r2SCAN run on Al2HfNd in P-3m1 finished: density = 7.15 g/cc, ΔE vs. competing phases = 50 meV atom⁻¹, density of states at the Fermi level = 0.74 per eV per atom
r2SCAN run on Mn5Co4LiSi10N20 in I-4 finished: density = 4.37 g/cc, ΔE vs. competing phases = 38 meV atom⁻¹, crystal binding energy relative to isolated atoms = 5.39 eV/atom, density of states at the Fermi level = 0.25 per eV per atom
r2SCAN run on YSr3Sb3 in R3c, ISPIN = 1 finished: density = 5.06 g/cc, crystal binding energy relative to isolated atoms = 3.77 eV/atom
r2SCAN run on Mg2Sr2SiN4 in P-1 finished: density = 3.89 g/cc, crystal binding energy relative to isolated atoms = 4.42 eV/atom
r2SCAN run on Tc3MnO8 in C2/m finished: density = 6.24 g/cc, ΔE vs. competing phases = 4 meV atom⁻¹, crystal binding energy relative to isolated atoms = 5.46 eV/atom, density of states at the Fermi level = 0.16 per eV per atom
r2SCAN run on Ti3NiN4 in P21/m finished: density = 5.16 g/cc, crystal binding energy relative to isolated atoms = 6.13 eV/atom, density of states at the Fermi level = 0.306 per eV per atom
r²SCAN+rVV10 run on WCr2Se5 in P3m1 finished: density = 6.95 g/cc, ΔE vs. competing phases = 86 meV atom⁻¹, crystal binding energy relative to isolated atoms = 4.34 eV/atom
r2SCAN run on InZnGeN3 in Pna21 finished: density = 6.45 g/cc, ΔE vs. competing phases = 33 meV atom⁻¹, crystal binding energy relative to isolated atoms = 3.91 eV/atom
r²SCAN+U run on Fe4MnSrO8 in P-31m finished: density = 4.59 g/cc
PBEsol run on Co3Ni4B3 in P63mc finished: density = 8.33 g/cc, ΔE vs. competing phases = 54 meV atom⁻¹, density of states at the Fermi level = 0.55 per eV per atom
r2SCAN run on Cs8Na2Pb2N3S6 in P-1 finished: density = 3.92 g/cc, crystal binding energy relative to isolated atoms = 3.12 eV/atom
r2SCAN run on Al2Ir in Fm-3m finished: density = 8.16 g/cc, ΔE vs. competing phases = 103 meV atom⁻¹, crystal binding energy relative to isolated atoms = 5.55 eV/atom, density of states at the Fermi level = 0.39 per eV per atom
r2SCAN run on CaNaSb in Pnma finished: density = 3.24 g/cc, ΔE vs. competing phases = 35 meV atom⁻¹, crystal binding energy relative to isolated atoms = 2.83 eV/atom
r2SCAN run on trisodium borate (Na3BO3) in Cmcm finished: density = 2.59 g/cc, ΔE vs. competing phases = 41 meV atom⁻¹, crystal binding energy relative to isolated atoms = 4.66 eV/atom
r2SCAN run on Ru3ErO9 in R-3m finished: density = 6.24 g/cc, ΔE vs. competing phases = 59 meV atom⁻¹
r²SCAN+rVV10 run on Be2Zn2MgTe5 in C2 finished: density = 5.06 g/cc, ΔE vs. competing phases = 24 meV atom⁻¹, crystal binding energy relative to isolated atoms = 3.13 eV/atom
LDA run on W3V4Ti in P-4m2 finished: density = 11.95 g/cc, ΔE vs. competing phases = 44 meV atom⁻¹, density of states at the Fermi level = 1.30 per eV per atom
r2SCAN run on Fe2Zn3GeS8 in Pc finished: density = 3.62 g/cc, ΔE vs. competing phases = 39 meV atom⁻¹, crystal binding energy relative to isolated atoms = 3.61 eV/atom
r2SCAN run on YAuRu2O6 in P1 finished: density = 7.45 g/cc, ΔE vs. competing phases = 93 meV atom⁻¹, crystal binding energy relative to isolated atoms = 5.36 eV/atom, density of states at the Fermi level = 0.17 per eV per atom
PBEsol run on Cr2GeC MAX phase in P63/mmc finished: density = 7.22 g/cc, ΔE vs. competing phases = -4 meV atom⁻¹, density of states at the Fermi level = 0.75 per eV per atom [observed: density 6.88 g/cm³ (theoretical density from lattice parameters)]
r²SCAN+rVV10 run on CrCu4Se5 in P3m1 finished: density = 5.98 g/cc, ΔE vs. competing phases = 52 meV atom⁻¹, crystal binding energy relative to isolated atoms = 3.70 eV/atom, density of states at the Fermi level = 0.52 per eV per atom
r²SCAN+rVV10 run on Ni5MgAs4 in C2 finished: density = 7.34 g/cc, ΔE vs. competing phases = 77 meV atom⁻¹, crystal binding energy relative to isolated atoms = 4.17 eV/atom, density of states at the Fermi level = 0.41 per eV per atom
r2SCAN run on MoZn2O5 in P21/c finished: density = 4.99 g/cc, ΔE vs. competing phases = 76 meV atom⁻¹, crystal binding energy relative to isolated atoms = 4.67 eV/atom
r2SCAN run on sodium tetrahydroborate (NaBH4) in P42/nmc finished: density = 1.17 g/cc, crystal binding energy relative to isolated atoms = 3.15 eV/atom [observed: NaBH4 (face-centred cubic, Fm-3m): density 1.074 g/cm³]